{"formula": "In2Ga4As5Sb", "sg": "C2", "case": "neutral vacancy on the arsenic sublattice (site 2 of 3), supercell size: 24 atoms, reference: pure elements", "xc": "PET-MAD-S 1.6 (machine-learned potential)", "formation energy [eV]": 2.9}
{"formula": "MoMnIr2", "sg": "P4/mmm", "case": "neutral molybdenum antisite on the manganese site, supercell size: 32 atoms, reference: pure elements", "xc": "r2SCAN meta-GGA", "remark": "doubtful: it includes the strain energy of another functional's geometry", "formation energy [eV]": 0.3}
{"formula": "In2AlP3", "sg": "C222_1", "case": "neutral indium antisite on the aluminum site, supercell size: 24 atoms, reference: pure elements", "xc": "r2SCAN meta-GGA", "formation energy [eV]": 0.8}
{"formula": "ZnInF5", "sg": "C2/c", "case": "neutral vacancy on the fluorine sublattice (site 3 of 3), supercell size: 28 atoms, reference: pure elements", "xc": "r2SCAN+D3(BJ)-ATM", "remark": "doubtful: it includes the strain energy of another functional's geometry", "formation energy [eV]": 4.9}